Simulation summary

crystal; symmetry; case; functional; remark; result
CrF2; P21/c; (001) surface, 11.8 Å film; r2SCAN meta-GGA; -; net magnetization 1.33 μ_B/atom
(110) Heusler Co2FeGe surface; No. 225; 4.0-Å-thick slab; DFT (PBEsol); -; work function Φ 4.73 eV
(110) 3C-silicon carbide surface; -; 6.2 Å thick hydrogen-passivated film; DFT (PBE); -; ionisation energy 5.17 eV
MnNa5O4; No. 31; N on the O site (site 1 of 3), 12.5% N doping; HSE03; doubtful; theoretical max. energy gap near EF 1.625 eV